First-principles data

formula, case, functional, remark, "O 1s binding energy (referenced to the vacuum level of the adsorbate-free surface, calibrated to one measured line) [eV]", EB(O 1s) − EB(substrate O 1s) [eV], O 1s BE shift from the substrate line (initial-state part only) [eV], core-hole screening contribution to the O 1s BE shift relative to the substrate signal [eV]
amorphous SiO2 with 4.1 OH per nm², "surface O atom (bonded to Si, and to B of the adsorbate; 0.8 Å below the adsorbate-free surface's top heavy atom; one of 2 alike) beside the adsorbed product of the step O-H* + O-BCl2* → (O)2BCl* + HCl (earlier: BCl3 binds at O-H and loses Cl as HCl), coverage 0.69 per nm²", r²SCAN ΔSCF on r²SCAN+rVV10 geometries, "its lab check passed, but had no case like this; one small patch, and a learned potential made the glass; the surface is metastable, as it has a lower form; the product may have lower forms", 538.44, 0.23, -0.03, 0.26